Crystal & Symmetry & Functional & Remark & Result & experimental value \\
\hline
InZr$_{2}$Ti & P4/mmm & DFT-r2SCAN & - & resistivity from phonons at 300 K (in the basal plane) 43.75 μΩ cm; resistivity from phonons at 300 K (along c) 78.82 μΩ cm; electron-phonon coupling constant λ 0.943; electrons' mean free path at 300 K 3.066 nm & - \\
Ag$_{6}$TeS$_{6}$ & R$\bar{3}$m & DFT-HSE06 & - & density of states within about 0.4 eV of the Fermi level 0.183 states/eV per atom & - \\
Cs$_{2}$CaI$_{2}$Cl$_{2}$ & I4/mmm & DFT (LDA) & - & hole mass (harmonic mean over directions) 1.228 m_e; highest zone-centre vibration of the computed cell 275.0 cm⁻¹ & - \\
NaLiTe & F$\bar{4}$3m & DFT-r2SCAN & - & lattice constant a 6.937 Å; density 3.135 g/cm³; mean distance to the nearest neighbour 3.004 Å & - \\
LaYP2 & P4/mmm & DFT-PBEsol & - & density of states within about 0.2 eV of the Fermi level 0.111 states/eV per atom; shear modulus (Hill average) 52.46 GPa; Young's modulus (Hill average) 129.9 GPa; elastic constant C11 147.4 GPa; elastic constant C12 73.60 GPa; elastic constant C13 26.24 GPa & - \\
Cu$_{2}$Ag & Fd$\bar{3}$m & AM05+SOC & - & theoretical band gap 0.00 eV & - \\
Be$_{3}$CdZn$_{3}$S$_{7}$ & R3m & DFT-HSE06 & doubtful: it includes the strain energy of another functional's geometry & formation energy -0.92 eV per atom & - \\
SnPbSeTe & Pmm2 & DFT-HSE06 & - & theoretical band gap 0.64 eV & - \\
Ba2CaSe3 & P-3m1 & DFT (LDA) & - & elastic constant C13 36.60 GPa; elastic constant C33 75.46 GPa; elastic constant C44 38.90 GPa; Poisson's ratio (Hill average) 0.265; longitudinal speed of sound in a polycrystal 4.128 km/s; transverse speed of sound in a polycrystal 2.334 km/s & - \\
magnesium metasilicate post-perovskite & Cmcm & HSE06+BSE & - & binding energy of the lowest direct exciton 0.506 eV; energy of the lowest bright exciton 6.533 eV; refractive index at 589 nm with excitons 1.817 & MgSiO3 (enstatite): refractive index = 1.65 (approximate average index) \\
barium phosphide (Ba$_{3}$P$_{2}$) & P$\bar{3}$m1 & revM06 & doubtful & theoretical smallest direct gap 1.966 eV & - \\
Zr$_{3}$TiBi$_{2}$Sb$_{2}$ & P3m1 & DFT (LDA) & - & density of states within about 0.2 eV of the Fermi level 0.408 states/eV per atom & - \\